At the RPBE level, a (001) slab of KO₄Cl (about 7 Å thick) shows an electron affinity (EA) of 1.9 eV.
According to r²SCAN, the ordered Ti₀.₅Zr₀.₅N(110) surface (P4/mmm) (6.6 Å film) has a surface energy per unit area of 1.5 J/m2.